DFT results

PBEsol+DMFT run on MnPt5 (space group Cmmm), (100) surface, 7.7 Å film finished: largest persistent d-electron local moment in the paramagnet = 4.212 Bohr magnetons, instantaneous d-shell moment (maximum over sites) = 4.282 Bohr magnetons
PBEsol+DMFT run on orthorhombic intermetallic Co₂Pt₇ (space group Fmmm, orthorhombic) finished: largest persistent d-electron local moment in the paramagnet = 1.678 Bohr magnetons, instantaneous d-shell moment (maximum over sites) = 1.961 Bohr magnetons, ratio of the quasiparticle effective mass to the band mass = 2.744
PBEsol+DMFT run on monoclinic intermetallic FeCo₇Pt₈ (space group C2/m, monoclinic), Ir on the Co site (Ir_Co) (site 4 of 4), 1 in 21 finished: largest persistent d-electron local moment in the paramagnet = 2.730 Bohr magnetons, instantaneous d-shell moment (maximum over sites) = 2.917 Bohr magnetons
PBEsol+DMFT run on T′-La2CuO4 (space group I4/mmm) finished: largest persistent d-electron local moment in the paramagnet = 0.153 Bohr magnetons, instantaneous d-shell moment (maximum over sites) = 0.728 Bohr magnetons